Calculations on a Ga atom (bonded to 4 O; 3.15 Å from the defect) at an O vacancy (charge +2; the missing O was bonded to 2 In and 1 Ga; nearest metals In at 2.5 Å, In at 2.6 Å, Ga at 2.6 Å, Ga at 3.2 Å and Zn at 3.2 Å) in amorphous InGaZnO4 (cooled at 3 K/ps) with r2SCAN meta-GGA (remark: not checked against measurements; a learned potential made the glass; without the cell's charged background, about 0.2 eV higher per unit of positive charge; with the core hole its sign may differ) yield an initial-state Ga 1s core-level binding energy shift relative to the Ga average in the defect-free film of 0.06 eV and an initial-state chemical shift of the Ga 1s XPS binding energy from the same atom's defect-free value of 0.18 eV.
With r2SCAN meta-GGA, we obtain for an O atom (bonded to 1 In and 2 Ga at 1.81 to 2.10 Å) in amorphous In-Ga oxide (In:Ga = 3:1) (defect-free, quenched sample 2) (remark: such values missed their lab check; a learned potential made the glass) a ¹⁷O QCC (C_Q) of 4.77 MHz and an asymmetry η_Q of the quadrupole coupling tensor of 0.20.
With r2SCAN meta-GGA, we obtain for monoclinic (P21/c) HfO2 with Pr on 12.5% of the cation sites and compensating vacancies on 3.12% of the O sites (stress-free, one quasi-random Hf28Pr4O62 cell) (remark: not checked against measurements) an ε_∞ (mean) of 4.48.
With B2GP-PLYP-D3(BJ)//ωB97X-D3(BJ), we obtain for the gas-phase EI fragmentation WCl(NH₂) + e⁻ → [W(NH₂)]⁺ + Cl + 2e⁻ (remark: not checked against measurements; a ground state's spin is unsure) a minimum energy thermochemically required for the reaction at 0 K of 11.45 eV.
Calculations on Rh₂Si (Pnma) (Si-rich by 0.2 at.%) with PBEsol + transition-state theory with r2SCAN vibrations (remark: the same calculation in r2SCAN missed its lab check on diffusion in compounds; a lower path may exist) yield an Arrhenius activation energy of the b-axis net-transport diffusion coefficient (not the tracer one) of Si at 300 °C of 1.47 eV, a base-10 logarithm of the net-transport diffusion coefficient of silicon along [010], as distinct from its tracer value, in cm²/s at 100 °C of -26.7, a base-10 logarithm of the net-transport diffusion coefficient of silicon along [010], as distinct from its tracer value, in cm²/s at 300 °C of -19.8 and a base-10 logarithm of the net-transport diffusion coefficient of silicon along [010], as distinct from its tracer value, in cm²/s at 400 °C of -17.9.
Calculations on GaN(0001) with 0.75 ML OH and 0.25 ML H₂O together capping every top Ga atom with PBEsol ΔSCF on r2SCAN+rVV10 geometries (remark: its lab check passed, but had no case like this; the slab has an unscreened polarization field; the surface is metastable, as it has a lower form) yield an interior N 1s BE (depth ≈ 6 Å, vs. E_vac, one-point calibration to experiment) of 402.37 eV.
Calculations on a silicon monovacancy adjacent to phosphorus substituting for carbon in 4H-silicon carbide (P6₃mc) (on the hexagonal site of C and the quasi-cubic site of Si, magnetic moment 1 μB at charge -2 and 0 μB at charge -3, metastable configuration at charge -3) with r2SCAN meta-GGA (remark: the same atoms are lower as another defect; this method missed its lab check) yield a (−2/−3) defect level above the top of the valence band of 2.50 eV and a (−2/−3) defect level below the bottom of the conduction band of 0.11 eV.
Calculations on Co_3 on low-temperature (α) cristobalite SiO₂(101), 4.9 F·nm⁻² (best structure from the search, no reaction with the substrate) with rev-vdW-DF2 (remark: the same calculation in r2SCAN+rVV10 missed its lab check; rests on an intact structure that is metastable against reacting with the surface; the flat form isn't level) yield a binding energy per atom relative to isolated adatoms (positive = bound) of 1.94 eV, a dissociation energy for loss of one atom as an isolated adatom of 2.94 eV, an excess energy per atom relative to the bulk metal of 3.08 eV and an E_b/n relative to isolated gas-phase atoms (positive = bound) of 2.09 eV.